Calculated properties

- initially unpassivated, dimerized silicon (100) in the buckled p(2×2) structure, after taking up 1.7 HF per nm² by adsorption, removal of one surface atom as SiF2(g), 1.18 nm^2 surface supercell: r2SCAN+rVV10 (remark: not checked against measurements; an upper bound) lowest removal energy found among the sites, with any ligands supplied by the surface 5.36 eV